First-principles data

When substitutional La_Hf defect at the (010) 180° domain wall of Pca2_1 HfO₂ (with the tetragonal pattern reversed and the polar layers in register, which is locally Pbca, at -2% biaxial strain across the polar axis, charge -1, defect at (0, 0, 0) of the non-polar parent's cell, one defect per 52 Å² of wall) is calculated with r²SCAN+rVV10 (remark: not checked against measurements; uncorrected for its images' field, which can attract the wall), the defect–domain-wall binding energy (positive = attractive) is 0.070 eV and the absolute difference in defect energy between the two domains is 0.000 eV.
When Gd on the Al site at the 180° domain boundary on the (10-10) plane in wurtzite AlN (IDB* boundary (zigzag), defect carrying charge 0, sheet density of one defect per 185 Å²) is calculated with LDA on r²SCAN+rVV10 geometries (remark: not checked against measurements), the defect–domain-wall binding energy (positive = attractive) is 0.055 eV and the absolute difference in defect energy between the two domains is 0.000 eV.
We ran r²SCAN on r²SCAN+rVV10 geometries on Zn on the Ga site at the 180° domain boundary on the (21-30) plane in wurtzite GaN (IDB*, kink density 1 per 2.5 cells, wall displacement via kink migration, charge -1, wall coverage one defect per 87 Å²) (remark: not checked against measurements; uncorrected for its images' field, which can attract the wall) and found that its defect–domain-wall binding energy (positive = attractive) is 0.048 eV and its absolute difference in defect energy between the two domains is 0.000 eV.